Q: What does r²SCAN give for tetragonal PtRh2Mg5 (No. 123)?
A: The decomposition energy (negative if stable) is 39 meV/atom and the DOS at the Fermi level is 0.36 per eV per atom.

Task: estimate the r²SCAN result for NaNbSe2 (P63/mmc).
Answer: decomposition energy (negative if stable) -31 meV/atom and cohesion energy 4.34 eV atom⁻¹